Simulation summary

| Formula | Symmetry | Case | measured | Theory | Remark | Result |
|---|---|---|---|---|---|---|
| Ag<sub>3</sub>GeS<sub>4</sub> | Pmn2<sub>1</sub>, no. 31 | ε_[001] = -2%, uniaxial | - | r²SCAN | - | lattice constant a 7.799 Å; lattice constant b 6.970 Å; lattice constant c 6.521 Å; density 4.914 g/cm³; mean distance to the nearest neighbour 2.328 Å; shortest distance from Ge to its first shell of neighbours 2.227 Å |
| LaPtGa2 | Cmmm | -4.5% biaxial strain in the (010) plane | - | PBEsol | - | volume 19.6 Å³/atom |
| Sc<sub>3</sub>Rh<sub>4</sub>Zn | R-3m, no. 166 | - | - | r²SCAN | - | density of states within about 0.2 eV of the Fermi level 0.283 states/eV per atom |
| PdAuIn<sub>4</sub> | P4/mmm, no. 123 | - | - | LAK | - | density of states within about 0.2 eV of the Fermi level 0.307 states/eV per atom |
| Sn<sub>3</sub>Sc<sub>2</sub>Se<sub>6</sub> | P-31m, no. 162 | - | - | PBEsol | doubtful: the gap is so narrow that the bands may be inverted | mean electron mass 0.42 m_e |
| N<sub>2</sub>S<sub>7</sub> | P-1, no. 2 | - | - | r2SCAN+D3(BJ) | - | hole mass (harmonic mean over directions) 1.268 m_e |
| Ti2CuAl2 | I4mm | +1% biaxial strain in the (001) plane | - | WC | - | density of states within about 0.2 eV of the Fermi level 0.675 states/eV per atom |
| RbScGaF7 | Imma | - | - | HSE06 | - | onset of strong absorption (10 per μm) 8.401 eV; reflectance at 589 nm 3.766 %; refractive index at 589 nm 1.482; extinction coefficient at 589 nm 0.000; refractive index at 193 nm 1.593; extinction coefficient at 193 nm 0.000 |
| Ta<sub>4</sub>BC | P4/mbm, no. 127 | - | - | PBEsol | - | bulk modulus 274 GPa |
| ordered Ge<sub>0.75</sub>Si<sub>0.25</sub>C | P-6m2, no. 187 | - | - | CAM-B3LYP | - | theoretical band gap 4.79 eV |
| W3Se4 | R-3 | - | - | GFN1-xTB (tight binding) | - | volume 20.9 Å³/atom |
| Hf<sub>4</sub>MoWPb<sub>2</sub> | P4/mmm, no. 123 | +3% (100) biaxial strain, out-of-plane dimension fixed | - | MACE-MPA-0 (machine-learned potential) | - | energy relative to the unstrained cell 24.59 meV/atom; mean in-plane stress, positive in tension 5.672 GPa |
| HfSeCl<sub>2</sub> | R3m, no. 160 | - | - | PBEsol | - | volume 19.6 Å³/atom |
| C<sub>14</sub>H<sub>14</sub>N<sub>4</sub>O<sub>6</sub> | P-1, no. 2 | - | - | TPSSh | - | theoretical smallest direct gap 3.022 eV |
| AuCu<sub>3</sub> | Pmm2, no. 25 | - | AuCu3 (phase not stated): formation enthalpy -6.84 kcal/mol (298.15 K) | r²SCAN | - | energy of formation 0.01 eV/atom |
| CaSbO<sub>3</sub> | R-3, no. 148 | - | - | SevenNet-l3i5 (machine-learned potential) | - | volume 14.1 Å³/atom |